Simulation summary

crystal; space group; functional; calculated VBM–CBM gap [eV]
MgGe3Te4; #160; HSE06; 0.70
RaAgTeF; P4/nmm; G0W0 with spin-orbit coupling; 2.29
KHfTiN3; #107; r²SCAN; 1.38
Sn4TeSe3; Pm; HSE06 with spin-orbit coupling; 0.70
NaCa3SbTe5; #8; r²SCAN; 1.66
Tl2SeS2; #44; r²SCAN; 0.60
Cs2CdCl2F2; I4/mmm; HSE06; 5.35
KBi2SbO6; R3; r²SCAN; 2.97
Rb2(NO2)(OH)·H2O; #6; HSE06; 4.31
LaCuBi2; #129; r²SCAN; 0.00
Lu2Te3; Fddd; HSE06; 1.11
Sr3Cd6Sb4P2; #12; HSE06; 0.94
Ge2Sb2Se3S2; #164; HSE06; 0.32
InAlS3; Cc; DD-RSH-CAM with spin-orbit coupling; 3.76
MgZrF6 (magnesium fluorozirconate); #148; HSE06; 9.25
perovskite CaMoO3; -; PBEsol; 0.00